Within optB86b-vdW, Br on the S site (next to 3 In) in hexagonal InGaS₂ (indium gallium sulfide) in P6̄m2 (with 25% bromine) is found to have a theoretical E_LUMO − E_HOMO of 0.000 eV. A (112̄0)-oriented slab of Sb (antimony) (roughly 11 Å in thickness, outermost Sb sites occupied by As) was studied in GGA-PBEsol, where its nearest-neighbor distance averaged over all atoms equals 2.615 angstrom, its geometric thickness (center to center of the outermost atoms) equals 7.893 angstrom and its nearest-neighbour distance from a substitution site to the rest of the slab equals 2.809 angstrom.